Calculated properties

## tetragonal Mn2Co2Ni2InGa [P-4m2, no. 115]
r2SCAN results
heat of formation: -0.25 eV/atom

## orthorhombic FeNi3P2 [Ibam, no. 72]
r2SCAN results
heat of formation: -0.41 eV/atom

## orthorhombic Tl2BiGaO4 [Pmn21, no. 31]
r2SCAN+rVV10 results
heat of formation: -1.28 eV/atom

## hexagonal Sc4GaSiC2 [P-6m2, no. 187]
r2SCAN results
heat of formation: -0.63 eV/atom